Heusler Co$_{2}$TiGe; DFT (r2SCAN); ε$_{misfit}$ for the best simple lattice match to GaAs(111) without symmetry breaking: 2.4 %
TiMn$_{2}$Be (Fm-3m); DFT (r2SCAN); ε$_{misfit}$ for the best simple lattice match to GaAs(111) without symmetry breaking: 2.4 %